## monoclinic HfO2, carbon-on-oxygen substitution next to a scandium-on-hafnium substitution, charge +2, spin 1/2, on the O site with 3 Hf at a mean 2.08 Å, about C1 symmetry, nucleus: Hf with 7 O at 2.07 to 2.21 Å, 2.9 Å from the atom with the most spin
PBEsol on HSE06 geometries results
N↑ − N↓ in the atom's Voronoi cell: 0.013 electrons